crystal & system & functional & remark & adsorption energy, defined as E(adsorbate/surface) − E(surface) − E(free adsorbate) [eV] \\
\hline
cyclohexene adsorbed on α-cristobalite SiO2(101) with 4.9 single silanols per nm² & not dissociated, surface concentration 0.61E14 cm-2 & RPBE-D3//r2SCAN+rVV10 & the same calculation in r2SCAN+rVV10 missed its lab check & -0.59 \\